Calculated properties

formula, space group, system, functional, result
ScPd2Cu, #139, -, DFT-r2SCAN, volume 15.2 Å³ per atom
Hg3S2Te, #9, "(010) surface, d_slab = 13.0 Å", HSEsol, calculated energy gap 0.97 eV
K2PbSeTe, #11, -, DFT-HSE06, calculated lowest direct bandgap 1.834 eV
ruthenium(IV) oxide, #136, "Rh_Ru defect, 1/8 substitution", DFT-r2SCAN, substitution energy 0.41 eV
UCu2P2, #164, -, PET-OMat-S (machine-learned potential), formation energy per atom -0.56 eV atom⁻¹
InGa2AlP4, #156, "(11-20) surface, d_slab = 9.8 Å", HLE17, E_vac − E_CBM 4.53 eV
Tb2NiAs2, #194, "Co_Ni defect, 1/6 substitution", DFT-r2SCAN, substitution energy 0.94 eV
calcium metavanadate, #15, "(110) surface, d_slab = 14.0 Å", BEEF-vdW, E_vac − E_CBM 4.06 eV